Relaxed structures from a DFT study of a Si dangling bond (backed by three Si) near the interface of HfO2 on Si(001)

They can include metastable forms and reference structures, such as a clean host or a free molecule. Learned potentials proposed many of the starting structures, and made any amorphous part.

A reaction's end (FH5Hf39O91Si104), relaxed in r2SCAN:
240
Lattice="10.8885 0 0 0 10.8885 0 -0.3885 -0.5417 31.6355" pbc="T T T"
O 1.233 9.434 0.066
O 1.15 4.139 0.294
Si 7.601 8.34 0.364
Si 5.29 10.633 0.428
Si 2.382 3.078 0.497
Si 0.094 10.523 0.522
Si 2.304 8.296 0.64
Si 7.522 3.154 0.674
Si 5.889 4.934 0.703
Si 10.841 5.194 0.662
Si 1.23 1.348 1.712
Si 9.26 9.455 1.721
Si 6.557 1.307 1.763
Si 9.299 4.022 1.943
Si 3.983 4.104 1.86
Si 1.121 6.774 1.933
Si 6.672 6.777 1.892
Si 3.862 9.489 1.901
Si 7.974 -0.015 3.121
Si 2.526 0.02 3.2
Si 5.228 2.644 3.209
Si 10.722 2.627 3.172
Si 2.593 5.45 3.216
Si 5.254 8.113 3.218
Si 10.614 8.147 3.204
Si 8.037 5.467 3.294
Si 9.343 1.301 4.539
Si 1.205 4.038 4.52
Si 6.61 4.047 4.548
Si 1.133 9.522 4.531
Si 6.637 9.508 4.525
Si 3.888 1.332 4.603
Si 3.897 6.789 4.613
Si 9.364 6.8 4.654
Si 5.277 -0.039 5.913
Si 10.681 -0.034 5.931
Si 2.536 2.707 5.937
Si 7.989 2.686 5.897
Si 5.259 5.401 5.939
Si 10.756 5.404 5.922
Si 2.508 8.161 5.913
Si 7.971 8.168 5.942
Si 1.164 1.338 7.274
Si 6.632 1.329 7.285
Si 9.361 4.049 7.255
Si 3.899 4.053 7.316
Si 1.194 6.774 7.308
Si 6.622 6.786 7.279
Si 3.899 9.5 7.265
Si 9.336 9.502 7.317
Si 2.543 -0.021 8.612
Si 10.708 2.702 8.637
Si 8.008 5.425 8.606
Si 5.247 8.132 8.634
Si 7.979 -0.025 8.676
Si 5.272 2.685 8.659
Si 2.551 5.419 8.686
Si 10.702 8.13 8.661
Si 3.88 1.319 10.006
Si 9.36 1.352 10.009
Si 1.172 4.043 10.032
Si 6.657 4.081 9.974
Si 3.93 6.778 10.036
Si 9.346 6.753 10.02
Si 1.206 9.504 9.984
Si 6.592 9.487 10.017
Si -0.135 -0.007 11.337
Si 8.016 2.75 11.344
Si 5.22 -0.038 11.379
Si 2.537 2.676 11.393
Si 5.302 5.398 11.376
Si 10.715 5.409 11.404
Si 7.939 8.088 11.359
Si 2.557 8.153 11.363
Si 6.579 1.426 12.624
Si 9.35 9.493 12.585
Si 3.934 4.032 12.724
Si 1.237 6.771 12.724
Si 1.191 1.323 12.795
Si 9.362 4.058 12.796
Si 6.62 6.728 12.808
Si 3.877 9.484 12.791
Si 7.986 0.045 13.809
Si 10.686 8.148 13.959
Si 5.27 2.694 14.133
Si 2.645 5.415 14.095
Si 5.216 8.084 14.144
Si 2.539 -0.031 14.196
Si -0.127 2.726 14.172
Si 7.995 5.37 14.208
Si 6.683 9.592 15.153
Si 9.24 1.318 15.305
Si 9.469 6.764 15.415
Si 1.118 9.416 15.434
Si 1.313 4.092 15.519
Si 3.964 1.301 15.568
Si 6.595 4.021 15.609
Si 3.922 6.722 15.644
Si 8.112 8.34 16.435
Si 10.324 10.597 16.562
Si 0.338 5.864 16.724
Si 1.984 7.617 16.666
Si 5.557 -0.018 16.753
Si 7.684 2.292 16.791
Si 2.915 2.962 16.893
Si 5.148 5.203 17.111
O 9.176 9.483 17.203
O 6.638 1.107 17.333
O 6.974 7.645 17.325
O 4.035 4.016 17.578
O 10.587 0.421 18.025
H 8.383 2.837 17.981
O 5.01 9.888 17.966
H 2.17 8.048 18.07
O -0.016 5.413 18.235
O 2.354 2.325 18.29
O 5.737 5.753 18.54
Hf 5.982 7.993 19.039
Hf 9.227 10.227 19.316
O 7.725 8.968 19.404
Hf 0.996 1.396 19.46
O 1.683 10.294 19.538
O 3.92 7.893 19.585
Hf 3.689 10.002 19.708
O 10.574 2.836 19.782
O 8.578 6.141 19.849
O 8.083 0.896 19.89
O 4.33 1.068 19.93
O 5.977 3.014 20.036
Hf 10.118 4.855 19.979
Hf 3.937 3.176 20.194
O 10.123 8.74 20.305
O 2.486 4.565 20.48
Hf 6.835 4.952 20.453
O 5.504 9.738 20.628
O 8.507 3.771 20.666
O 10.493 0.375 20.782
Hf 6.244 0.915 20.777
O 6.523 7.123 20.756
O 2.086 1.973 21.066
O 4.821 5.065 21.06
Hf 3.354 6.629 21.15
Hf 8.39 7.847 21.178
Hf 9.215 2.003 21.387
O 0.359 5.284 21.548
Hf 0.869 9.582 21.472
O 1.535 7.65 21.579
O 2.96 10.073 21.634
O 7.661 9.873 21.878
O 7.318 1.938 22.202
O 4.043 2.888 22.229
Hf 1.675 3.817 22.283
O 4.43 7.684 22.348
O 9.156 6.346 22.421
O 6.906 4.914 22.507
O 5.25 0.476 22.646
O -0.215 2.836 22.553
Hf 3.206 0.876 22.74
Hf 5.724 9.125 22.764
O 3.037 5.445 22.937
O 10.217 8.74 22.857
Hf 0.181 6.774 23.003
Hf 5.006 4.533 23.228
O 1.103 -0.228 23.256
O 7.436 7.956 23.253
O 9.255 0.761 23.378
O 2.052 2.271 23.684
Hf 8.646 9.757 23.719
Hf 7.853 5.991 24.01
Hf 0.218 1.497 24.083
Hf 6.795 1.476 24.113
O 0.877 5.053 24.072
O 1.657 7.749 24.35
O 5.91 3.208 24.419
O 6.719 10.352 24.399
O 3.332 -0.229 24.503
O 5.752 5.995 24.504
O 5.004 8.609 24.785
O 9.963 6.677 24.852
Hf 2.624 6.004 24.972
O 3.681 4.275 25.101
O 8.579 4.421 25.216
Hf 1.69 9.609 25.228
O 0.25 2.873 25.533
O 5.192 1.291 25.657
O 8.051 1.524 25.742
O 8.856 9.61 25.719
O 0.724 0.409 25.789
Hf 10.549 4.827 25.782
O 7.672 7.025 25.837
Hf 4.76 10.263 25.975
Hf 5.703 7.248 26.092
Hf 4.465 3.002 26.379
O 3.711 6.833 26.487
O 1.443 5.704 26.583
Hf 9.389 7.757 26.57
O 0.335 8.764 26.724
O 3.02 9.499 26.785
Hf 7.86 3.259 26.867
O 6.037 4.208 26.86
O 6.259 9.185 27.087
Hf 8.02 -0.151 27.332
Hf 0.504 1.84 27.343
O 2.523 2.674 27.283
O 9.827 3.428 27.372
O 9.903 6.01 27.532
O 9.832 0.503 27.891
O 4.535 0.245 28.023
O 7.104 1.655 27.974
O 6.196 6.717 28.115
Hf 2.491 6.727 28.171
O 8.964 8.904 28.234
Hf 0.007 9.659 28.548
O 1.443 0.207 28.558
O 4.745 2.942 28.622
O 3.76 5.278 28.689
O 7.846 4.194 28.829
Hf 5.889 4.869 28.862
Hf 3.145 9.956 28.885
Hf 10.23 4.664 29.036
O 1.614 8.458 29.023
O 0.58 2.991 29.067
Hf 2.575 3.597 29.094
O 4.246 8.245 29.06
O 1.297 5.386 29.195
Hf 6.262 8.464 29.188
O 6.981 -0.483 29.269
Hf 5.718 1.207 29.383
H 7.825 2.985 30.106
H 9.168 -0.167 30.468
O 7.48 7.377 30.46
O 4.28 -0.326 30.603
O 10.056 10.344 30.574
O 7.553 2.23 30.696
O 2.653 2.39 30.667
O 5.455 4.85 30.784
O 9.772 5.122 30.907
F 5.128 2.005 31.113
H 2.584 7.102 31.119
O 5.986 8.908 31.572

A reaction's end (FH5Hf39O91Si104), relaxed in r2SCAN:
240
Lattice="10.8885 0 0 0 10.8885 0 -0.3885 -0.5417 31.6355" pbc="T T T"
O 1.162 9.28 0.119
O 1.094 4.026 0.279
Si 7.554 8.363 0.376
Si 0.054 10.467 0.392
Si 5.245 10.654 0.416
Si 2.324 2.963 0.568
Si 5.474 4.907 0.551
Si 10.793 5.102 0.614
Si 2.264 8.196 0.673
Si 7.227 3.153 0.761
Si 1.118 1.258 1.712
Si 6.483 6.714 1.736
Si 9.212 9.467 1.692
Si 6.393 1.288 1.872
Si 9.142 4 1.867
Si 1.027 6.693 1.94
Si 3.787 9.483 1.873
Si 3.819 4.04 1.986
Si 7.897 -0.051 3.12
Si 10.585 2.586 3.12
Si 2.435 -0.02 3.202
Si 7.87 5.452 3.205
Si 5.168 8.075 3.166
Si 10.518 8.114 3.173
Si 5.088 2.613 3.315
Si 2.451 5.408 3.287
Si 9.243 1.281 4.537
Si 1.056 3.981 4.527
Si 1.048 9.471 4.519
Si 6.546 9.46 4.502
Si 6.522 4.032 4.557
Si 3.808 6.778 4.602
Si 9.232 6.765 4.593
Si 3.758 1.271 4.654
Si 5.194 -0.088 5.915
Si 10.601 -0.064 5.911
Si 7.905 2.669 5.901
Si 5.171 5.392 5.935
Si 10.622 5.377 5.899
Si 2.426 8.136 5.917
Si 7.883 8.135 5.924
Si 2.412 2.671 5.952
Si 1.069 1.297 7.288
Si 6.549 1.298 7.276
Si 3.808 4.03 7.3
Si 9.271 4.025 7.266
Si 1.097 6.739 7.283
Si 6.543 6.764 7.28
Si 3.82 9.465 7.276
Si 9.257 9.473 7.297
Si 2.473 -0.045 8.617
Si 5.194 2.665 8.645
Si 10.63 2.68 8.642
Si 7.93 5.408 8.611
Si 5.178 8.109 8.641
Si 10.631 8.109 8.648
Si 7.912 -0.047 8.664
Si 2.469 5.399 8.671
Si 3.818 1.3 10.004
Si 9.291 1.327 10.01
Si 1.109 4.02 10.028
Si 6.585 4.057 9.97
Si 9.284 6.735 10.016
Si 3.86 6.75 10.03
Si 1.142 9.476 9.982
Si 6.532 9.468 10.013
Si 10.701 -0.024 11.334
Si 7.96 2.736 11.341
Si 5.172 -0.05 11.375
Si 2.486 2.663 11.391
Si 5.244 5.38 11.373
Si 10.665 5.397 11.398
Si 2.506 8.136 11.363
Si 7.888 8.076 11.357
Si 6.537 1.41 12.625
Si 9.306 9.476 12.587
Si 3.888 4.014 12.725
Si 1.195 6.752 12.723
Si 1.146 1.307 12.791
Si 9.319 4.045 12.79
Si 6.574 6.713 12.802
Si 3.838 9.469 12.786
Si 7.956 0.039 13.811
Si 10.654 8.136 13.958
Si 5.239 2.687 14.13
Si 2.613 5.406 14.097
Si 5.186 8.078 14.144
Si 2.511 -0.039 14.19
Si -0.159 2.72 14.168
Si 7.963 5.365 14.203
Si 6.665 9.58 15.155
Si 9.218 1.311 15.306
Si 9.448 6.751 15.419
Si 1.097 9.405 15.425
Si 1.293 4.077 15.521
Si 3.945 1.289 15.562
Si 6.572 4.015 15.603
Si 3.9 6.713 15.645
Si 8.113 8.344 16.439
Si 10.326 10.603 16.561
Si 0.326 5.853 16.724
Si 1.965 7.612 16.667
Si 5.548 -0.02 16.751
Si 7.667 2.292 16.789
Si 2.915 2.956 16.889
Si 5.141 5.202 17.114
O 9.178 9.489 17.204
O 6.623 1.107 17.335
O 6.985 7.653 17.342
O 4.032 4.011 17.572
O 10.617 0.418 18.025
H 8.367 2.844 17.976
O 5.014 9.888 17.971
H 2.15 8.044 18.071
O -0.003 5.403 18.24
O 2.367 2.302 18.28
O 5.742 5.75 18.54
Hf 6.005 8.001 19.055
Hf 9.267 10.226 19.32
O 7.758 8.975 19.419
Hf 1.036 1.394 19.473
O 3.944 7.895 19.589
O 1.716 10.295 19.552
Hf 3.721 10.007 19.717
O 10.621 2.838 19.806
O 8.136 0.9 19.9
O 8.621 6.143 19.86
O 4.383 1.067 19.951
O 6.032 3.013 20.044
Hf 10.163 4.855 19.998
Hf 4.002 3.172 20.225
O 10.159 8.744 20.32
O 2.551 4.57 20.493
Hf 6.884 4.949 20.459
O 5.537 9.726 20.628
O 8.558 3.773 20.686
O 10.536 0.375 20.794
Hf 6.302 0.89 20.793
O 6.562 7.12 20.756
O 2.143 1.984 21.074
O 4.88 5.062 21.079
Hf 3.394 6.622 21.147
Hf 8.429 7.841 21.175
Hf 9.272 2.004 21.41
Hf 0.912 9.594 21.492
O 0.421 5.285 21.558
O 1.583 7.658 21.575
O 2.999 10.079 21.647
O 7.673 9.907 21.895
O 7.365 1.94 22.212
O 4.117 2.888 22.259
Hf 1.732 3.819 22.296
O 4.48 7.675 22.347
O 9.219 6.359 22.423
O 6.979 4.941 22.512
O -0.158 2.846 22.579
O 5.305 0.468 22.66
Hf 3.259 0.874 22.759
Hf 5.761 9.114 22.78
O 3.102 5.451 22.944
O 10.267 8.755 22.869
Hf 0.243 6.784 23.002
Hf 5.085 4.553 23.239
O 1.15 -0.211 23.278
O 7.495 7.966 23.251
O 9.329 0.769 23.371
O 2.11 2.28 23.696
Hf 8.693 9.778 23.707
Hf 7.935 6.012 24.032
Hf 0.28 1.512 24.121
Hf 6.828 1.508 24.119
O 0.949 5.062 24.083
O 1.715 7.755 24.335
O 3.407 -0.249 24.491
O 6.038 3.274 24.456
O 5.852 6 24.528
O 6.764 10.383 24.461
O 10.039 6.676 24.847
O 5.098 8.598 24.769
Hf 2.69 6.033 24.964
O 3.767 4.303 25.099
O 8.675 4.433 25.254
Hf 1.735 9.609 25.261
O 5.21 1.351 25.641
O 0.354 2.903 25.577
O 8.144 1.555 25.709
O 8.951 9.63 25.696
O 0.873 0.466 25.816
Hf -0.243 4.851 25.799
O 7.779 7.049 25.863
Hf 4.86 10.282 25.92
Hf 5.808 7.256 26.114
Hf 4.532 3.079 26.414
O 3.775 6.93 26.425
O 1.537 5.72 26.611
Hf 9.546 7.799 26.571
O 0.434 8.794 26.705
Hf 7.986 3.24 26.843
O 3.109 9.506 26.78
O 6.151 4.155 26.992
O 6.31 9.144 27.081
Hf 8.156 -0.174 27.315
Hf 0.687 1.884 27.388
O 2.723 2.68 27.401
O 9.957 3.476 27.463
O 10.053 6.063 27.555
O 9.942 0.554 27.852
O 4.632 0.209 27.953
O 7.208 1.613 27.956
Hf 2.655 6.773 28.142
O 6.225 6.672 28.163
O 9.046 8.937 28.204
O 3.897 5.169 28.308
O 1.539 0.253 28.581
Hf 0.015 9.762 28.721
O 4.91 2.871 28.848
O 7.894 4.183 28.78
Hf 3.177 9.959 28.817
Hf -0.282 4.763 29.023
Hf 5.843 4.86 29.006
O 1.67 8.499 28.999
O 0.834 3.058 29.099
O 4.269 8.216 29.086
Hf 6.315 8.453 29.173
O 7.065 10.361 29.215
Hf 5.81 1.092 29.283
Hf 2.843 3.613 29.308
O 1.593 5.457 29.331
H 8.111 3.908 29.679
O 7.537 7.488 30.473
O 10.182 10.355 30.516
O 4.41 -0.166 30.562
O 4.392 4.619 30.704
H 8.031 1.464 30.757
O 7.223 1.999 30.797
O 2.76 2.253 30.819
F 6.814 4.92 30.794
O 9.83 5.035 30.803
H 2.579 7.008 31.174
O 5.949 8.945 31.569

A reaction's end (FH5Hf39O91Si104), relaxed in r2SCAN:
240
Lattice="10.8885 0 0 0 10.8885 0 -0.3885 -0.5417 31.6355" pbc="T T T"
O 1.3 9.385 0.135
O 1.151 4.184 0.24
Si 7.632 8.434 0.407
Si 0.158 10.544 0.388
Si 5.355 10.756 0.439
Si 2.389 3.141 0.537
Si 10.869 5.28 0.623
Si 2.367 8.265 0.687
Si 5.779 5.051 0.756
Si 7.334 3.235 0.895
Si 1.227 1.372 1.677
Si 9.322 9.536 1.693
Si 6.484 1.353 1.932
Si 9.29 4.088 1.88
Si 3.931 4.17 1.95
Si 6.664 6.864 1.909
Si 3.903 9.553 1.876
Si 1.129 6.798 1.987
Si 8.004 0.011 3.142
Si 10.702 2.663 3.128
Si 2.529 0.065 3.178
Si 5.252 8.183 3.239
Si 10.609 8.203 3.206
Si 5.164 2.716 3.319
Si 2.557 5.496 3.302
Si 8.022 5.509 3.281
Si 9.344 1.358 4.543
Si 1.162 4.057 4.54
Si 1.139 9.569 4.526
Si 6.646 9.552 4.548
Si 6.606 4.111 4.583
Si 9.357 6.842 4.648
Si 3.894 6.856 4.64
Si 3.838 1.354 4.652
Si 5.271 0 5.931
Si 10.683 0.01 5.928
Si 7.985 2.731 5.911
Si 10.731 5.441 5.933
Si 2.498 8.215 5.932
Si 2.492 2.736 5.969
Si 5.251 5.462 5.965
Si 7.966 8.198 5.954
Si 1.141 1.367 7.306
Si 6.624 1.37 7.296
Si 3.882 4.093 7.319
Si 9.347 4.09 7.275
Si 1.183 6.812 7.311
Si 6.617 6.831 7.306
Si 3.893 9.54 7.286
Si 9.335 9.541 7.315
Si 2.534 0.014 8.631
Si 7.996 5.461 8.626
Si 7.973 0.008 8.678
Si 5.258 2.724 8.665
Si 10.689 2.737 8.657
Si 2.538 5.456 8.691
Si 5.237 8.171 8.654
Si 10.693 8.166 8.666
Si 3.872 1.355 10.017
Si 9.345 1.381 10.021
Si 1.164 4.077 10.04
Si 6.644 4.113 9.985
Si 3.919 6.808 10.045
Si 9.34 6.789 10.03
Si 1.198 9.532 9.995
Si 6.587 9.523 10.027
Si 10.744 0.022 11.343
Si 5.212 -0.006 11.386
Si 2.528 2.708 11.402
Si 8.002 2.778 11.353
Si 5.291 5.427 11.384
Si 10.707 5.44 11.411
Si 7.93 8.119 11.367
Si 2.547 8.18 11.373
Si 6.57 1.453 12.633
Si 9.344 9.52 12.592
Si 3.926 4.059 12.732
Si 1.231 6.794 12.732
Si 1.181 1.35 12.799
Si 9.354 4.084 12.799
Si 6.612 6.754 12.814
Si 3.871 9.51 12.794
Si 7.979 0.071 13.813
Si 10.678 8.169 13.962
Si 5.26 2.717 14.138
Si 2.638 5.438 14.104
Si 5.206 8.107 14.148
Si 2.531 -0.007 14.196
Si -0.137 2.75 14.176
Si 7.986 5.392 14.21
Si 6.678 9.612 15.151
Si 9.233 1.34 15.311
Si 9.464 6.78 15.416
Si 1.113 9.435 15.431
Si 1.308 4.109 15.523
Si 3.957 1.318 15.568
Si 6.59 4.038 15.611
Si 3.917 6.744 15.651
Si 8.104 8.353 16.43
Si 10.32 -0.276 16.556
Si 0.336 5.881 16.724
Si 1.976 7.638 16.667
Si 5.549 -0.004 16.75
Si 7.673 2.308 16.798
Si 2.91 2.974 16.896
Si 5.143 5.215 17.11
O 9.171 9.496 17.194
O 6.626 1.123 17.334
O 6.965 7.656 17.316
O 4.029 4.03 17.576
O 10.589 0.425 18.021
H 8.369 2.854 17.989
O 5.002 9.892 17.954
H 2.151 8.074 18.071
O -0.009 5.42 18.233
O 2.358 2.326 18.292
O 5.744 5.757 18.537
Hf 5.987 7.99 19.042
Hf 9.236 10.215 19.307
O 7.737 8.956 19.399
Hf 1.002 1.384 19.458
O 1.679 10.281 19.527
O 3.918 7.876 19.567
Hf 3.683 9.983 19.691
O 10.577 2.824 19.774
O 8.581 6.13 19.84
O 8.085 0.879 19.876
O 4.329 1.048 19.923
O 5.98 2.997 20.017
Hf 10.12 4.842 19.968
Hf 3.943 3.155 20.189
O 10.132 8.723 20.291
Hf 6.84 4.942 20.44
O 2.488 4.544 20.476
O 8.509 3.756 20.649
O 5.508 9.715 20.602
O 10.492 0.361 20.779
Hf 6.245 0.895 20.76
O 6.531 7.12 20.758
O 4.826 5.044 21.042
O 2.093 1.953 21.062
Hf 3.344 6.6 21.125
Hf 8.405 7.834 21.174
Hf 9.213 1.991 21.372
O 0.358 5.255 21.54
Hf 0.87 9.555 21.463
O 1.531 7.622 21.567
O 2.964 10.046 21.619
O 7.659 9.851 21.877
O 7.316 1.924 22.176
O 4.061 2.86 22.223
Hf 1.677 3.792 22.281
O 4.429 7.654 22.317
O 9.155 6.324 22.413
O -0.214 2.803 22.546
O 6.916 4.913 22.488
O 5.26 0.443 22.633
Hf 3.214 0.84 22.733
Hf 5.727 9.083 22.735
O 10.203 8.71 22.843
O 3.049 5.425 22.915
Hf 0.176 6.74 22.999
O 1.092 -0.267 23.24
Hf 5.027 4.51 23.205
O 7.441 7.936 23.257
O 9.223 0.747 23.404
O 2.058 2.234 23.668
Hf 8.643 9.721 23.728
Hf 7.859 5.98 24.015
Hf 0.223 1.452 24.063
Hf 6.812 1.457 24.09
O 0.887 5.021 24.054
O 1.656 7.711 24.331
O 5.972 3.209 24.401
O 6.701 10.325 24.412
O 3.32 -0.275 24.487
O 5.755 5.967 24.501
O 4.996 8.556 24.739
O 9.962 6.63 24.848
Hf 2.642 5.98 24.937
O 3.685 4.232 25.046
O 8.579 4.381 25.193
Hf 1.682 9.545 25.258
O 0.283 2.835 25.511
O 5.18 1.288 25.585
O 8.885 9.567 25.716
O 0.737 0.361 25.764
O 8.004 1.483 25.775
Hf 10.545 4.773 25.78
O 7.68 6.993 25.855
Hf 4.812 10.237 25.885
Hf 5.701 7.224 26.09
Hf 4.438 2.977 26.336
O 1.439 5.635 26.532
O 3.687 6.801 26.484
Hf 9.439 7.706 26.603
O 0.373 8.677 26.737
Hf 7.84 3.28 26.839
O 3.08 9.437 26.77
O 5.974 4.173 26.876
O 6.261 9.158 27.034
Hf 8.061 -0.162 27.306
Hf 0.552 1.797 27.308
O 2.581 2.648 27.265
O 9.819 3.33 27.347
O 9.922 5.921 27.531
O 4.537 0.27 27.915
O 9.873 0.468 27.86
O 7.21 1.702 28.074
Hf 2.342 6.623 28.114
O 6.141 6.712 28.114
O 8.947 8.869 28.235
O 1.481 0.181 28.526
O 4.76 2.918 28.716
O 7.841 4.332 28.709
O 3.726 5.279 28.666
Hf -0.026 9.689 28.693
Hf 3.164 9.902 28.777
Hf 5.88 4.865 28.87
O 0.673 2.905 29.026
O 1.674 8.426 28.999
Hf 2.602 3.575 29.105
Hf 10.127 4.508 29.084
O 6.973 -0.47 29.163
O 1.255 5.291 29.167
Hf 6.39 8.459 29.162
Hf 5.677 1.147 29.264
O 4.422 8.44 29.284
H 8.509 2.311 29.68
H 9.927 1.849 30.1
O 9.309 2.595 30.148
O 7.476 7.383 30.526
O 10.24 10.36 30.504
O 4.459 0.005 30.648
O 2.812 2.481 30.77
O 5.4 4.814 30.803
F 6.815 2.19 30.876
O 9.852 5.311 30.894
H 2.636 7.03 31.181
O 6.105 9.085 31.628

A reaction's end (FH5Hf39O91Si104), relaxed in r2SCAN:
240
Lattice="10.8885 0 0 0 10.8885 0 -0.3885 -0.5417 31.6355" pbc="T T T"
O 1.319 9.355 0.154
O 1.181 4.107 0.267
Si 7.632 8.346 0.338
Si 0.161 10.493 0.42
Si 5.295 10.622 0.423
Si 2.418 3.046 0.479
Si 7.569 3.087 0.75
Si 5.947 4.896 0.704
Si 10.872 5.154 0.665
Si 2.379 8.219 0.685
Si 1.271 1.301 1.686
Si 9.319 9.45 1.669
Si 6.56 1.26 1.804
Si 4.024 4.067 1.848
Si 6.726 6.757 1.87
Si 3.917 9.449 1.922
Si 9.35 3.985 1.975
Si 1.156 6.717 1.953
Si 8.018 10.823 3.11
Si 2.561 -0.009 3.193
Si 5.243 2.614 3.229
Si 10.783 2.58 3.174
Si 2.633 5.398 3.225
Si 5.311 8.075 3.224
Si 10.635 8.122 3.18
Si 8.074 5.446 3.297
Si 9.376 1.267 4.529
Si 1.246 3.994 4.531
Si 6.639 4.023 4.548
Si 1.159 9.491 4.515
Si 6.687 9.47 4.531
Si 3.909 1.294 4.615
Si 3.934 6.757 4.608
Si 9.405 6.779 4.652
Si 5.314 -0.073 5.911
Si 10.71 -0.068 5.925
Si 8.023 2.657 5.888
Si 5.289 5.374 5.943
Si 10.79 5.373 5.918
Si 2.537 8.132 5.901
Si 2.566 2.668 5.955
Si 8.01 8.134 5.951
Si 9.389 4.022 7.25
Si 1.185 1.304 7.279
Si 6.662 1.302 7.281
Si 3.928 4.025 7.321
Si 1.225 6.747 7.303
Si 6.65 6.758 7.283
Si 3.926 9.47 7.26
Si 9.368 9.476 7.321
Si 2.568 -0.052 8.611
Si 10.73 2.675 8.637
Si 8.035 5.396 8.606
Si 5.271 8.106 8.633
Si 8.006 -0.051 8.676
Si 5.301 2.657 8.66
Si 2.577 5.394 8.685
Si 10.732 8.102 8.661
Si 3.902 1.294 10.003
Si 9.38 1.33 10.011
Si 1.193 4.02 10.03
Si 6.68 4.056 9.976
Si 9.37 6.728 10.018
Si 3.952 6.755 10.037
Si 1.23 9.479 9.986
Si 6.613 9.465 10.015
Si -0.114 -0.029 11.336
Si 8.035 2.727 11.348
Si 5.239 -0.061 11.379
Si 2.558 2.652 11.39
Si 5.323 5.374 11.376
Si 10.735 5.386 11.403
Si 2.579 8.13 11.366
Si 7.959 8.064 11.355
Si 6.593 1.406 12.626
Si 9.366 9.474 12.582
Si 3.949 4.012 12.723
Si 1.253 6.752 12.724
Si 1.208 1.304 12.794
Si 9.379 4.039 12.797
Si 6.638 6.708 12.806
Si 3.894 9.465 12.792
Si 7.999 0.024 13.807
Si 10.701 8.131 13.959
Si 5.282 2.677 14.135
Si 2.657 5.395 14.094
Si 5.232 8.064 14.143
Si 2.554 -0.049 14.197
Si -0.112 2.706 14.171
Si 8.009 5.351 14.208
Si 6.692 9.577 15.154
Si 9.25 1.301 15.3
Si 9.479 6.751 15.413
Si 1.128 9.403 15.436
Si 1.32 4.078 15.52
Si 3.971 1.289 15.572
Si 6.604 4.007 15.611
Si 3.931 6.707 15.64
Si 8.122 8.327 16.437
Si 10.332 10.586 16.564
Si 0.345 5.853 16.724
Si 1.993 7.603 16.664
Si 5.564 -0.029 16.753
Si 7.694 2.277 16.787
Si 2.918 2.952 16.895
Si 5.15 5.191 17.109
O 9.184 9.471 17.207
O 6.65 1.091 17.333
O 6.984 7.629 17.327
O 4.038 4.005 17.58
O 10.582 0.421 18.025
H 8.397 2.82 17.976
O 5.013 9.879 17.97
H 2.178 8.032 18.068
O -0.018 5.413 18.236
O 2.344 2.327 18.293
O 5.73 5.751 18.54
Hf 5.97 7.996 19.022
Hf 9.212 10.237 19.312
O 7.704 8.983 19.397
Hf 0.983 1.406 19.461
O 1.671 10.305 19.545
O 3.909 7.901 19.584
Hf 3.676 10.01 19.71
O 10.56 2.846 19.781
O 8.568 6.153 19.849
O 8.068 0.91 19.883
O 4.319 1.076 19.916
O 5.96 3.024 20.037
Hf 10.107 4.867 19.979
Hf 3.922 3.182 20.201
O 10.103 8.755 20.312
O 2.473 4.576 20.482
Hf 6.82 4.962 20.452
O 5.486 9.752 20.635
O 8.493 3.784 20.662
O 6.506 7.132 20.744
O 10.475 0.388 20.777
Hf 6.229 0.922 20.766
O 2.072 1.984 21.073
O 4.806 5.075 21.065
Hf 3.337 6.641 21.147
Hf 8.368 7.859 21.168
Hf 9.198 2.016 21.381
Hf 0.856 9.601 21.477
O 0.346 5.301 21.551
O 1.522 7.666 21.58
O 2.95 10.085 21.64
O 7.646 9.896 21.869
O 7.29 1.955 22.19
O 4.026 2.901 22.241
Hf 1.659 3.834 22.285
O 4.421 7.689 22.343
O 9.143 6.372 22.419
O -0.233 2.857 22.545
O 6.894 4.932 22.51
O 5.221 0.491 22.651
Hf 3.168 0.884 22.76
Hf 5.703 9.141 22.755
O 3.021 5.463 22.94
O 10.213 8.763 22.871
Hf 0.168 6.794 23.004
O 1.08 -0.187 23.24
Hf 4.992 4.556 23.226
O 7.417 7.976 23.237
O 9.233 0.784 23.365
O 2.026 2.301 23.698
Hf 8.629 9.779 23.708
Hf 7.841 6.028 24.009
Hf 0.189 1.523 24.079
Hf 6.744 1.479 24.082
O 0.861 5.072 24.083
O 5.894 3.228 24.441
O 1.642 7.765 24.351
O 6.707 10.362 24.387
O 3.275 -0.206 24.527
O 5.742 6.017 24.503
O 4.968 8.636 24.77
O 9.943 6.696 24.852
Hf 2.605 6.028 24.977
O 3.672 4.303 25.098
O 8.562 4.442 25.205
Hf 1.622 9.607 25.277
O 0.183 2.901 25.541
O 5.167 1.294 25.646
O 8.017 1.549 25.713
O 8.84 9.651 25.712
O 0.684 0.441 25.783
Hf 10.527 4.869 25.789
O 7.665 7.072 25.83
Hf 4.7 10.273 25.97
Hf 5.698 7.287 26.077
Hf 4.454 3.017 26.353
O 3.702 6.849 26.493
O 1.42 5.74 26.595
Hf 9.406 7.817 26.582
O 0.32 8.771 26.731
Hf 7.849 3.251 26.791
O 2.979 9.486 26.804
O 6.045 4.22 26.877
O 6.209 9.207 27.073
Hf 7.984 -0.144 27.326
Hf 0.475 1.858 27.334
O 2.502 2.712 27.253
O 9.77 3.481 27.414
O 9.872 6.05 27.546
O 9.783 0.563 27.877
O 4.451 0.288 28.005
O 7.08 1.695 27.974
O 6.161 6.735 28.102
Hf 2.463 6.826 28.164
O 8.898 8.959 28.22
O 1.412 0.263 28.531
O 4.692 2.985 28.592
O 3.72 5.338 28.713
Hf -0.099 9.777 28.707
Hf 5.733 4.923 28.843
O 7.79 4.207 28.906
Hf 3.078 9.984 28.899
Hf 10.313 4.738 29.046
O 4.196 8.262 29.047
O 1.556 8.517 29.038
O 0.589 3.035 29.05
Hf 2.57 3.611 29.076
O 6.893 -0.463 29.225
O 1.311 5.452 29.216
Hf 6.229 8.482 29.192
Hf 5.666 1.201 29.332
H 7.833 3.525 29.608
O 7.47 7.379 30.424
O 10.202 10.331 30.549
O 4.27 -0.309 30.606
O 2.686 2.389 30.635
H 8.455 1.57 30.704
O 7.667 2.131 30.768
O 5.492 4.815 30.781
O 9.782 5.084 30.913
F 5.224 2.056 31.061
H 2.66 7.03 31.157
O 5.996 8.908 31.541
